Crystal & System & Theory & Remark & (+1/-1) charge transition level above the VBM of 4H-SiC [eV] & E$_C$ − ε(+1/-1) of 4H-SiC [eV] & (+1/-1) charge transition level above the VBM of amorphous SiO$_2$ [eV] & Trap level (+1/-1) below E$_C$ of a-SiO$_2$ [eV] \\
\hline
interstitial H near the interface of SiO$_2$ on the polar faces of 4H-SiC & 1.5 Å into the amorphous SiO2 from interface 2, the C face, (000-1), of 4H-SiC against SiO2, bonded to 2 O at charge +1, bonded to 1 O at charge -1 & HSE06 & one site in one model; includes a wider rearrangement of the stack; the H stays a proton, with its electrons on the stack's own atoms; not converged with the cell's size; its depth differs with its charge; this method missed its lab check & 1.75 & 1.39 & 4.04 & 3.44 \\